rhombohedral C6 Ca1 Th3 [R3c] by r2SCAN → G-modulus 49 GPa, Young's modulus (Y) 126 GPa
tetragonal Ba1 La2 Mn1 O5 [I4/mcm] by r2SCAN+U → G-modulus 52 GPa, Young's modulus (Y) 135 GPa
Ag2ZnSiSe4 [I-4] by r2SCAN → G-modulus 15 GPa, Young's modulus (Y) 42 GPa
CeCmO4 [R-3m] by r2SCAN → G-modulus 37 GPa, Young's modulus (Y) 104 GPa
trigonal Lu1 Sc1 Te2 [P$\bar{3}$m1] by r2SCAN+rVV10 → G-modulus 36 GPa, Young's modulus (Y) 91 GPa
monoclinic Al1 As4 Ga7 Sb4 [Pm] by r2SCAN+rVV10 → G-modulus 40 GPa, Young's modulus (Y) 99 GPa
perovskite copper selenite by r2SCAN+U → G-modulus 40 GPa, Young's modulus (Y) 99 GPa
monoclinic Ba1 Nb4 O8 Sr2 Te1 [P2$_{1}$/m] by r2SCAN → G-modulus 53 GPa, Young's modulus (Y) 139 GPa
CdZnSe2 [P3m1] by r2SCAN → G-modulus 20 GPa, Young's modulus (Y) 54 GPa
trigonal As2 Cs1 K1 Zn2 [P$\bar{3}$m1] by r2SCAN+rVV10 → G-modulus 26 GPa, Young's modulus (Y) 63 GPa
orthorhombic Al2 Mg1 Sb2 Te2 Zn1 [Pmn2$_{1}$] by r2SCAN → G-modulus 24 GPa, Young's modulus (Y) 62 GPa
monoclinic trivanadium heptoxide (V$_{3}$O$_{7}$) [C2/c] by r2SCAN+U → G-modulus 50 GPa, Young's modulus (Y) 125 GPa
tetragonal O9 Re2 Sr2 [P4/nmm] by PBEsol → G-modulus 18 GPa, Young's modulus (Y) 47 GPa
beta-platinum(II) iodide [P2$_{1}$/c] by r2SCAN → G-modulus 7 GPa, Young's modulus (Y) 18 GPa
wurtzite lithium chloride by r2SCAN → G-modulus 9 GPa, Young's modulus (Y) 25 GPa; vs measured: LiCl (NaCl structure, Fm-3m): Young's modulus = 47.97 GPa (polycrystal, 298 K, Voigt-Reuss-Hill average of single-crystal constants, from single-crystal elastic constants); LiCl (rock salt, Fm-3m): shear modulus = 19.23 GPa (295 K, Hill average of measured single-crystal constants, ultrasonic pulse)
carbon dioxide phase I by r2SCAN+rVV10 → G-modulus 6 GPa, Young's modulus (Y) 16 GPa; vs measured: Young's modulus = 13.12 GPa (solid, 80 K)
tetragonal Cu1 Fe2 In1 Se4 [I$\bar{4}$2m] by r2SCAN → G-modulus 20 GPa, Young's modulus (Y) 55 GPa
tetragonal O1 Tc1 Ti3 [P4/nmm] by PBEsol → G-modulus 85 GPa, Young's modulus (Y) 221 GPa
Cr3Mn2Cu2Al3Si8 [P4/mmm] by r2SCAN → G-modulus 144 GPa, Young's modulus (Y) 345 GPa
Ba3As [C2/m] by r2SCAN+rVV10 → G-modulus 6 GPa, Young's modulus (Y) 16 GPa
rhombohedral Cu3 Li3 Mg15 Ni16 O38 Ta1 [R3] by r2SCAN+U → G-modulus 91 GPa, Young's modulus (Y) 232 GPa
rhombohedral As1 Ga1 Ge1 In1 Li1 [R3m] by r2SCAN+rVV10 → G-modulus 41 GPa, Young's modulus (Y) 100 GPa
cubic H6 Sc1 Zr1 [Pm$\bar{3}$] by r2SCAN → G-modulus 87 GPa, Young's modulus (Y) 213 GPa
NaSbSe2 [Fd-3m] by r2SCAN+rVV10 → G-modulus 27 GPa, Young's modulus (Y) 67 GPa
monoclinic Fe1 Mn1 O3 [P2$_{1}$] by r2SCAN+U → G-modulus 63 GPa, Young's modulus (Y) 168 GPa
tetragonal Hf11 Mg4 N16 [I4/mmm] by r2SCAN → G-modulus 175 GPa, Young's modulus (Y) 422 GPa
tetragonal Cd1 Mg1 P4 Sn2 [I$\bar{4}$] by r2SCAN+rVV10 → G-modulus 30 GPa, Young's modulus (Y) 78 GPa
monoclinic Hg3 S4 Tl2 [C2/c] by r2SCAN+rVV10 → G-modulus 14 GPa, Young's modulus (Y) 36 GPa
brannerite-type zinc metavanadate [C2/m] by r2SCAN → G-modulus 37 GPa, Young's modulus (Y) 93 GPa
cubic Ir2 O7 Sr2 [Fd$\bar{3}$m] by r2SCAN → G-modulus 84 GPa, Young's modulus (Y) 216 GPa
rhombohedral tantalum carbide (TaC) [R$\bar{3}$m] by r2SCAN → G-modulus 223 GPa, Young's modulus (Y) 548 GPa; vs measured: TaC (B1, Fm-3m): shear modulus = 220 GPa (300 K); TaC (Fm-3m): Young's modulus = 560 GPa
monoclinic Ca1 O8 Ta2 Th1 [C2] by r2SCAN → G-modulus 66 GPa, Young's modulus (Y) 171 GPa